## additional O atom in a-Ni50Ta50, in one cell, at the highest saddle of the easiest endless path, with nearby atoms Ni 1.88, Ta 2.05, Ta 2.07, Ta 2.15, Ta 2.59 Å away
DFT (r2SCAN) results
remark: a learned potential made the glass; no mode is imaginary here, as the unstable one also moves the host
lowest of the three normal-mode frequencies of oxygen in a rigid host: 208 cm-1
median of the three oxygen vibration frequencies in the frozen-host approximation: 447 cm-1
oxygen vibrational wavenumber in the fixed host (highest of three modes): 545 cm-1

## the transition state for diffusion of O into the Ru(10-10) surface, the most weakly bound atom of an adsorbed layer of 10.1 O atoms/nm² (7 per cell), with the others left on the surface, between its most stable site on the surface and that up to 2.15 Å deep
rev-vdW-DF2 results
remark: the saddle leads to a state with another adatom moved
lower transverse-mode frequency of oxygen in the rigid-lattice approximation: 529 cm-1
upper transverse-mode frequency of oxygen in the rigid-lattice approximation: 713 cm-1

## O adatom on the stepped Rh(211) surface, 4 O adatoms per cell (5.6 nm⁻²), the most weakly bound one in its preferred site while the rest remain adsorbed
rev-vdW-DF2 results
lowest of the three O normal-mode frequencies in a rigid host: 234 cm-1
frequency ν of the second stiffest of the three localized O modes with the host held fixed: 359 cm-1
ν_max(O) (highest of 3 modes, fixed host): 482 cm-1